VPtS2Se2 [P-3m1] by WC => calculated E_gap 0.00 eV
NaKBr₃ [R3̄c] by PBE+D4 => density of states N(E) averaged over approximately E_F ± 0.2 eV 1.220 states/eV per atom
WO3 [Cmcm] by PBE+D3(BJ) => calculated density 5.907 g/cc, average nearest-neighbour interatomic distance 1.802 Å, length of lattice vector a 3.775 Å, cell length b 9.694 Å, unit-cell edge length c 7.124 Å, mean distance d_avg of the 4 nearest atoms from the W site 1.849 Å; vs measured: WO3 (P21/c): density 7.3 g/cm³
ordered Hf₀.₂₅Ti₀.₇₅Si [Pmmm] by PBE => density of states N(E) averaged over approximately E_F ± 0.2 eV 0.553 states/eV per atom